According to ωB97M-V//PBE0-D3(BJ), the gas-phase reaction TiCl3(NEt2) → TiCl2(NEt2) + Cl has a bond dissociation enthalpy at 298 K of 388.1 kJ/mol, a ΔGr at 298 K and 1 bar of 346 kJ/mol, a ΔGr at 500 K and 1 bar of 318 kJ/mol and a ΔGr at 700 K and 1 bar of 290 kJ/mol. According to ωB97M-V//PBE0-D3(BJ), the gas-phase reaction ZrMe(OMe)3 → ZrMe(OMe)2 + OMe (remark: not checked against measurements) has a bond dissociation enthalpy at 298 K of 488.4 kJ/mol, a ΔGr at 298 K and 1 bar of 435 kJ/mol, a ΔGr at 500 K and 1 bar of 396 kJ/mol and a ΔGr at 700 K and 1 bar of 357 kJ/mol. According to CCSD(T)//PBE0-D3(BJ), the gas-phase reaction RhCp(CO)(CNMe) → RhCp(CO) + CNMe (CNMe: methyl isocyanide) (remark: not checked against measurements; a ground state's spin is unsure) has a bond dissociation enthalpy at 298 K of 233.8 kJ/mol. According to ωB97M(2)//PBE0-D3(BJ), the gas-phase reaction Sn(NMe2)2(OiPr)2 → Sn(NMe2)2(OiPr) + OiPr (remark: not checked against measurements) has a bond dissociation enthalpy at 298 K of 327.1 kJ/mol. According to CCSD(T)//PBE0-D3(BJ), the gas-phase reaction TiF4(NH3) → TiF4 + NH3 (remark: not checked against measurements) has a bond dissociation enthalpy at 298 K of 79.0 kJ/mol. At the PBE0-D3(BJ) level, the gas-phase reaction Mo(OMe)5 → Mo(OMe)4 + OMe (remark: not checked against measurements; a ground state's spin is unsure) shows a bond dissociation enthalpy at 298 K of 297.8 kJ/mol and a ΔS_rxn at 298 K and 1 bar of 162 J/(mol K). According to ωB97M-V//PBE0-D3(BJ), the gas-phase reaction NbMeF4 → NbF4 + Me (remark: not checked against measurements) has a bond dissociation enthalpy at 298 K of 227.3 kJ/mol, a ΔGr at 298 K and 1 bar of 182 kJ/mol, a ΔGr at 500 K and 1 bar of 150 kJ/mol and a ΔGr at 700 K and 1 bar of 118 kJ/mol. At the ωB97M-V//PBE0-D3(BJ) level, the gas-phase reaction PbEt3 → PbEt2 + Et shows a bond dissociation enthalpy at 298 K of 90.5 kJ/mol, a ΔGr at 298 K and 1 bar of 38 kJ/mol, a ΔGr at 500 K and 1 bar of 0.0 kJ/mol and a ΔGr at 700 K and 1 bar of -37 kJ/mol. According to r2SCAN-D4//PBE0-D3(BJ), the gas-phase reaction W(C6H6)(CO)3 → W(C6H6)(CO)2 + CO (remark: this method missed its lab check; a ground state's spin is unsure) has a bond dissociation enthalpy at 298 K of 277.6 kJ/mol. At the ωB97M(2)//PBE0-D3(BJ) level, the gas-phase reaction ZnCl2(NMe3) → ZnCl2 + NMe3 (remark: not checked against measurements) shows a bond dissociation enthalpy at 298 K of 107.0 kJ/mol. At the PBE0-D3(BJ) level, the gas-phase reaction MgCpPh → MgCp + Ph (remark: not checked against measurements) shows a bond dissociation enthalpy at 298 K of 292.3 kJ/mol and a ΔS_rxn at 298 K and 1 bar of 145 J/(mol K). At the r2SCAN-D4//PBE0-D3(BJ) level, the gas-phase reaction MoFCl4 → MoCl4 + F shows a bond dissociation enthalpy at 298 K of 348.8 kJ/mol. At the r2SCAN-D4//PBE0-D3(BJ) level, the gas-phase reaction InCl2(NHEt) → InCl2 + NHEt (remark: not checked against measurements) shows a bond dissociation enthalpy at 298 K of 233.3 kJ/mol. According to CCSD(T)//PBE0-D3(BJ), the gas-phase reaction InF3(SMe2) → InF3 + Me2S has a bond dissociation enthalpy at 298 K of 124.3 kJ/mol. According to ωB97M(2)//PBE0-D3(BJ), the gas-phase reaction Mg(acac)2(OMe2) → Mg(acac)2 + Me2O (acac: acetylacetonato) (remark: not checked against measurements) has a bond dissociation enthalpy at 298 K of 46.1 kJ/mol. At the PBE0-D3(BJ) level, the gas-phase reaction InH2(OMe) → InH(OMe) + H (remark: not checked against measurements) shows a bond dissociation enthalpy at 298 K of 278.8 kJ/mol and a ΔS_rxn at 298 K and 1 bar of 128 J/(mol K). According to PBE0-D3(BJ), the gas-phase reaction Te(NHMe)2 → Te(NHMe) + NHMe (remark: not checked against measurements) has a bond dissociation enthalpy at 298 K of 193.7 kJ/mol and a ΔS_rxn at 298 K and 1 bar of 183 J/(mol K). At the ωB97M(2)//PBE0-D3(BJ) level, the gas-phase reaction Hf(OMe)4(C2H4) → Hf(OMe)4 + C2H4 (remark: not checked against measurements; a ligand is only loosely held) shows a bond dissociation enthalpy at 298 K of 9.6 kJ/mol. At the CCSD(T)//PBE0-D3(BJ) level, the gas-phase reaction MnCl2 → MnCl + Cl shows a bond dissociation enthalpy at 298 K of 432.7 kJ/mol. According to r2SCAN-D4//PBE0-D3(BJ), the gas-phase reaction Se(iBu)Cl → SeCl + iBu has a bond dissociation enthalpy at 298 K of 240.1 kJ/mol. At the ωB97M(2)//PBE0-D3(BJ) level, the gas-phase reaction GeI → Ge + I (remark: spin-orbit coupling is treated only roughly) shows a bond dissociation enthalpy at 298 K of 269.1 kJ/mol. According to CCSD(T)//PBE0-D3(BJ), the gas-phase reaction B(NMe2)2(OH) → B(NMe2)2 + OH (remark: not checked against measurements) has a bond dissociation enthalpy at 298 K of 586.1 kJ/mol. According to ωB97M-V//PBE0-D3(BJ), the gas-phase reaction SnH3(SiH3) → SnH2(SiH3) + H has a bond dissociation enthalpy at 298 K of 309.3 kJ/mol, a ΔGr at 298 K and 1 bar of 272 kJ/mol, a ΔGr at 500 K and 1 bar of 246 kJ/mol and a ΔGr at 700 K and 1 bar of 219 kJ/mol. According to r2SCAN-D4//PBE0-D3(BJ), the gas-phase reaction AsMe → As + Me has a bond dissociation enthalpy at 298 K of 229.6 kJ/mol. According to r2SCAN-D4//PBE0-D3(BJ), the gas-phase reaction TiCl2(OH)2 → TiCl(OH)2 + Cl has a bond dissociation enthalpy at 298 K of 423.5 kJ/mol. According to PBE0-D3(BJ), the gas-phase reaction ZnMe(nPr) → ZnMe + nPr (remark: the same calculation in ωB97M-V missed its lab check) has a bond dissociation enthalpy at 298 K of 271.5 kJ/mol and a ΔS_rxn at 298 K and 1 bar of 162 J/(mol K). According to PBE0-D3(BJ), the gas-phase reaction Hf(NMe2)(OiPr)3 → Hf(NMe2)(OiPr)2 + OiPr (remark: not checked against measurements) has a bond dissociation enthalpy at 298 K of 478.2 kJ/mol and a ΔS_rxn at 298 K and 1 bar of 188 J/(mol K). At the ωB97M-V//PBE0-D3(BJ) level, the gas-phase reaction SnH3F → SnH3 + F shows a bond dissociation enthalpy at 298 K of 489.4 kJ/mol, a ΔGr at 298 K and 1 bar of 449 kJ/mol, a ΔGr at 500 K and 1 bar of 422 kJ/mol and a ΔGr at 700 K and 1 bar of 395 kJ/mol. According to ωB97M-V//PBE0-D3(BJ), the gas-phase reaction W(SiMe3)Cl5 → WCl5 + SiMe3 (remark: not checked against measurements; spin-orbit coupling is treated only roughly) has a bond dissociation enthalpy at 298 K of 143.8 kJ/mol, a ΔGr at 298 K and 1 bar of 93 kJ/mol, a ΔGr at 500 K and 1 bar of 56 kJ/mol and a ΔGr at 700 K and 1 bar of 20 kJ/mol. At the r2SCAN-D4//PBE0-D3(BJ) level, the gas-phase reaction SiMe3(vinyl) → SiMe3 + vinyl (remark: not checked against measurements) shows a bond dissociation enthalpy at 298 K of 386.4 kJ/mol. According to ωB97M-V//PBE0-D3(BJ), the gas-phase reaction TaCl2(NMe2)3 → TaCl2(NMe2)2 + NMe2 (remark: not checked against measurements) has a bond dissociation enthalpy at 298 K of 277.6 kJ/mol, a ΔGr at 298 K and 1 bar of 220 kJ/mol, a ΔGr at 500 K and 1 bar of 182 kJ/mol and a ΔGr at 700 K and 1 bar of 145 kJ/mol. According to CCSD(T)//PBE0-D3(BJ), the gas-phase reaction Si(SH)4 → Si(SH)3 + SH (remark: not checked against measurements) has a bond dissociation enthalpy at 298 K of 358.9 kJ/mol.